DFT results

When ZrTiGe2Si2 (P2) (+1% isotropic strain within the (001) plane) is calculated with DFT (r2SCAN), the lattice constant a is 5.098 Å, the lattice constant b is 8.743 Å, the lattice constant c is 5.108 Å, the density is 5.728 g/cm³, the mean distance to the nearest neighbour is 2.642 Å and the shortest distance from Zr to its first shell of neighbours is 2.676 Å. We ran AM05 on W3MoO12 (P4) and found that its mean electron mass is 0.22 m_e.